First-principles data

When the aqueous equilibrium [Ir(OH)2(H2O)4]⁺ ⇌ [Ir(OH)3(H2O)3] + H⁺ is calculated with ωB97M-V/C-PCM//B3LYP-D4 with no outer waters and a literature proton hydration energy (remark: the same calculation in ωB97M-V/SMD missed its lab check), the −log₁₀ K_a (T = 25 °C) is 3.6.

We ran PBE0-D3(BJ)/SMD//B3LYP-D4 with 12 explicit outer waters on the solution-phase equilibrium [TeOF₄(OH)]⁻ ⇄ [TeO₂F₄]²⁻ + H⁺ (solvent: water) (remark: the same calculation in ωB97M-V/SMD missed its lab check; the method's mean absolute error on like measurements is 2.2 log units) and found that its −log₁₀ K_a (T = 25 °C) is 4.3.

We ran r2SCAN-D4/SMD//B3LYP-D4 with no outer waters and a literature proton hydration energy on the aqueous equilibrium [Pt(OH)5(H2O)]⁻ ⇌ [Pt(OH)6]²⁻ + H⁺ (remark: the same calculation in ωB97M-V/SMD missed its lab check; the method's mean absolute error on like measurements is 4.0 log units) and found that its −log₁₀ K_a (T = 25 °C) is 8.9.

We ran ωB97M-V/SMD//B3LYP-D4 with 12 explicit outer waters plus a DLPNO-CCSD(T) correction found without them on [Co(OH)₂(H₂O)₄]⁺(aq) = [Co(OH)₃(H₂O)₃](aq) + H⁺(aq) (remark: the same calculation in ωB97M-V/SMD missed its lab check; the method's mean absolute error on like measurements is 1.9 log units; a large T1 diagnostic) and found that its −log₁₀ K_a (T = 25 °C) is 5.7.

We ran PBE0-D3(BJ)/SMD//B3LYP-D4 with 12 explicit outer waters on the aqueous equilibrium [Cd(OH)2(H2O)4] ⇌ [Cd(OH)3(H2O)2]⁻ + H2O + H⁺ (remark: the same calculation in ωB97M-V/SMD missed its lab check; the method's mean absolute error on like measurements is 2.2 log units) and found that its −log₁₀ K_a (T = 25 °C) is 11.2.

When the aqueous equilibrium [CoF5(H2O)]²⁻ ⇌ [CoF5(OH)]³⁻ + H⁺ is calculated with r2SCAN-D4/SMD//B3LYP-D4 with no outer waters and a literature proton hydration energy (remark: the same calculation in ωB97M-V/SMD missed its lab check; the method's mean absolute error on like measurements is 4.0 log units; a species may have a lower form), the −log₁₀ K_a (T = 25 °C) is 14.9.

We ran ωB97M-V/SMD//B3LYP-D4 with no outer waters and a literature proton hydration energy on the aqueous-phase deprotonation [Hf(OH)₂(H₂O)₆]²⁺ → [Hf(OH)₃(H₂O)₄]⁺ + H⁺ + H₂O (remark: this method missed its lab check; the method's mean absolute error on like measurements is 4.1 log units) and found that its −log₁₀ K_a (T = 25 °C) is -1.7 and its standard reaction free energy ΔG° at 25 °C is -9.7 kJ/mol.

We ran r2SCAN-D4/SMD//B3LYP-D4 with no outer waters and a literature proton hydration energy on the aqueous equilibrium [Bi(C3H4N2)(H2O)7]³⁺ ⇌ [Bi(C3H4N2)(OH)(H2O)5]²⁺ + H2O + H⁺ (ligand, in any protonation state: imidazole) (remark: the same calculation in ωB97M-V/SMD missed its lab check; the method's mean absolute error on like measurements is 4.0 log units) and found that its −log₁₀ K_a (T = 25 °C) is 0.1.

When [Ru(NH₂OH)(H₂O)₅]²⁺(aq) ⇌ [Ru(NH₂OH)(OH)(H₂O)₄]⁺(aq) + H⁺(aq) (ligand, in any protonation state: hydroxylamine) is calculated with r2SCAN-D4/SMD//B3LYP-D4 with no outer waters and a literature proton hydration energy (remark: the same calculation in ωB97M-V/SMD missed its lab check; the method's mean absolute error on like measurements is 4.0 log units), the −log₁₀ K_a (T = 25 °C) is 6.6.

We ran ωB97M-V/SMD//B3LYP-D4 with no outer waters and a literature proton hydration energy on the aqueous equilibrium [MoO2(C6H4O2)(OH)(H2O)]⁻ ⇌ [MoO3(C6H4O2)]²⁻ + H2O + H⁺ (ligand, in any protonation state: catecholate) (remark: this method missed its lab check; the method's mean absolute error on like measurements is 4.1 log units) and found that its −log₁₀ K_a (T = 25 °C) is 7.1 and its standard reaction free energy ΔG° at 25 °C is 40.8 kJ/mol.

When the aqueous equilibrium [Au(OH)2(H2O)2]⁺ ⇌ [Au(OH)3(H2O)] + H⁺ is calculated with PBE0-D3(BJ)/SMD//B3LYP-D4 with 12 explicit outer waters (remark: the same calculation in ωB97M-V/SMD missed its lab check; the method's mean absolute error on like measurements is 2.2 log units), the −log₁₀ K_a (T = 25 °C) is 1.5.

We ran ωB97M-V/SMD//B3LYP-D4 with 12 explicit outer waters plus a DLPNO-CCSD(T) correction found without them on the aqueous equilibrium [In(HO2)(H2O)5]²⁺ ⇌ [In(HO2)(OH)(H2O)4]⁺ + H⁺ (ligand, in any protonation state: peroxide) (remark: the same calculation in ωB97M-V/SMD missed its lab check; the method's mean absolute error on like measurements is 1.9 log units) and found that its −log₁₀ K_a (T = 25 °C) is 4.4.

We ran PBE0-D3(BJ)/SMD//B3LYP-D4 with no outer waters and a literature proton hydration energy on the dissociation C₇H₆N₂ ⇌ C₇H₅N₂⁻ + H⁺ in water (ligand, in any protonation state: benzimidazole) (remark: the same calculation in ωB97M-V/SMD missed its lab check; the method's mean absolute error on like measurements is 3.8 log units) and found that its −log₁₀ K_a (T = 25 °C) is 17.9.

When [Ga(H₃SiO₄)(H₂O)₅]²⁺(aq) ⇌ [Ga(H₃SiO₄)(OH)(H₂O)₄]⁺(aq) + H⁺(aq) (ligand, in any protonation state: silicate) is calculated with PBE0-D3(BJ)/SMD//B3LYP-D4 with 12 explicit outer waters (remark: the same calculation in ωB97M-V/SMD missed its lab check; the method's mean absolute error on like measurements is 2.2 log units), the −log₁₀ K_a (T = 25 °C) is 3.2.

We ran ωB97M-V/C-PCM//B3LYP-D4 with no outer waters and a literature proton hydration energy on [TiO(H₂O)₅]²⁺(aq) ⇌ [Ti(OH)₃(H₂O)₃]⁺(aq) + H⁺(aq) (remark: the same calculation in ωB97M-V/SMD missed its lab check) and found that its −log₁₀ K_a (T = 25 °C) is -10.7.

We ran r2SCAN-D4/SMD//B3LYP-D4 with no outer waters and a literature proton hydration energy on the aqueous equilibrium [VO(OH)(H2O)4]²⁺ ⇌ [VO2(H2O)4]⁺ + H⁺ (remark: the same calculation in ωB97M-V/SMD missed its lab check; the method's mean absolute error on like measurements is 4.0 log units) and found that its −log₁₀ K_a (T = 25 °C) is -10.2.